At the DFT code (PBEsol) level, TiN: the TiN(001) surface with 2 O, 1 W and 3 H added, structure c9c3b0 shows an energy from the start of -0.18 eV. According to r²SCAN, Li<sub>2</sub>GeTeO<sub>6</sub> (R3) has a volume of 9.4 Å³/atom. According to r²SCAN, Rh2Si (Pnma) has a volume of 13.1 Å³/atom. At the RPBE level, the −2%-strained Pt/Ru(0001) surface at 10000 Pa and 300 °C (remark: counted from water less hydrogen) shows an energy of adsorbed O of 2.40 eV. At the r²SCAN level, Rh<sub>4</sub>Ti<sub>6</sub>La (P4/nmm) shows a calculated band gap of 0.00 eV. According to our DFT code (r2SCAN), Cu2O, doped with 10^15.1 cm⁻³ N, grown at 700 °C with anion share 0 (remark: in holes, at the solubility limit) has a log10 of the doping limit per cm³ of 19.39. According to r²SCAN, AlTiNi<sub>2</sub> (Fm-3m) has a net moment of 0.00 μB/atom. At the r²SCAN level, TiSnO3 (I4/m) shows a volume of 14.4 Å³/atom. At the r2SCAN+rVV10 level, AlTl<sub>2</sub>F<sub>5</sub> (P4/mmm) shows a calculated band gap of 4.04 eV. At the r²SCAN level, the (20-23) facet of AuMg<sub>3</sub> (P6<sub>3</sub>/mmc) shows a surface energy of 0.98 J/m2. At the HSE06+D3 level, magnesium tellurite (R-3) shows a calculated band gap of 4.59 eV. According to r2SCAN+rVV10, Pd<sub>3</sub>LaB (Pm-3m) has a density of 9.31 g/cm³, an energy above competing phases of 177 meV/atom, a cohesive energy of 5.33 eV/atom and a states at Fermi level of 0.80 per eV per atom. Experiment gives RuSi (Pm-3m) a density of 8.5 g/cm³ (β, B2). According to PBE, CsCl-type RuSi (Pm-3m) has a density of 8.47 g/cm³, an energy above competing phases of 7 meV/atom, a cohesive energy of 6.29 eV/atom and a states at Fermi level of 0.14 per eV per atom. At the VASP (PBEsol, Makov-Payne) level, three-coordinated fluorine next to tin and zirconium in polar-phase HfO<sub>2</sub> with Δμ(O) set to −3 eV shows a depth of the first electron of 1.33 eV, an optical depth of the first electron of 2.44 eV and a binding energy of -0.135 eV. Experiment gives CaSnO3 (perovskite type, Pnma) a density of 5.572 g/cm³ (X-ray cell volume). According to r2SCAN+rVV10, CaSnO3 (R-3) has a density of 5.18 g/cm³, an energy above competing phases of 24 meV/atom and a cohesive energy of 5.40 eV/atom. At the RPBE level, CuPt (Pm-3m) (compare: structure) shows a volume in RPBE of 14.14 Å³ per atom and a formation energy in RPBE of -0.099 eV per atom. At the r2SCAN+rVV10 level, Be<sub>2</sub>CsBS<sub>4</sub> (Ima2) shows a net moment of 0.00 μB/atom. At the r2SCAN+rVV10 level, PtBa<sub>2</sub>Na (P3m1) shows an energy of formation of -0.44 eV/atom. According to PBE, the (0001) facet of Cu<sub>4</sub>Sr<sub>7</sub>S<sub>4</sub> (P-3m1) has a work function of 2.46 eV. At the r²SCAN level, BiCuLaSb (P4/nmm) shows a density of 8.49 g/cm³, an energy above competing phases of -4 meV/atom, a cohesive energy of 3.93 eV/atom and a states at Fermi level of 0.32 per eV per atom. According to RPBE, the (010) facet of Ru<sub>2</sub>Co<sub>3</sub>Y<sub>2</sub>B<sub>4</sub> (Fmmm) has a barrier to splitting adsorbed N2 in RPBE of 1.62 eV, an adsorption energy of whole N2 in RPBE of -1.64 eV and an energy of N2's fragments side by side in RPBE of -1.05 eV. According to learned potential, on a structure that it relaxed and DFT didn't, the (111) surface of LaRu2C2 (Fddd) has an adsorption energy of C by a learned potential, which relaxed the structure of 1.95 eV, an adsorption energy of O by a learned potential, which relaxed the structure of -0.53 eV and an adsorption energy of C less that of O by a learned potential, which relaxed the structure of 2.48 eV. At the r²SCAN level, LaNdAl4 (P6/mmm) shows a density of 4.55 g/cm³, an energy above competing phases of 35 meV/atom and a states at Fermi level of 0.47 per eV per atom. At the r2SCAN+rVV10 level, the (130) facet of IrY (Cmcm) shows a surface energy of 1.79 J/m2. At the r2SCAN+rVV10 level, the (114) facet of YbCs<sub>2</sub>I<sub>2</sub>Br<sub>2</sub> (I4/mmm) shows a surface energy of 0.30 J/m2. At the r²SCAN level, the (110) facet of RhYSb (F-43m) shows a surface energy of 1.11 J/m2. According to our DFT code (PBEsol), Al2O3: α-Al2O3 with 1 C, 1 N and 1 O added, and 2 Al removed, in charge state −1, structure dc9c19 has an energy from the start of -0.68 eV. According to r²SCAN, Mg2Zr4C5 (P-3m1) has an energy of formation of -0.59 eV/atom. At the r²SCAN level, the (100) facet of CuAcSi<sub>3</sub> (I4mm) shows a surface energy of 0.78 J/m2. According to r²SCAN, magnesium dimolybdate (P2<sub>1</sub>/c) has an electron self-trapping energy of 0.58 eV, a depth of the self-trapped electron's level of 1.51 eV and a depth of the level of an electron self-trapped on Mo of 1.51 eV. According to RPBE, the (001) facet of GaInNi<sub>4</sub>Tm<sub>2</sub> (Pmm2) has an adsorption energy of H by RPBE of -0.22 eV, an adsorption energy of N by RPBE of -0.35 eV and an adsorption energy of H less that of N by RPBE of 0.14 eV. According to PBE, PbAu<sub>2</sub>Ca<sub>2</sub> (P4/mbm) has a density of 8.82 g/cm³, an energy above competing phases of -35 meV/atom, a cohesive energy of 3.28 eV/atom and a states at Fermi level of 0.41 per eV per atom.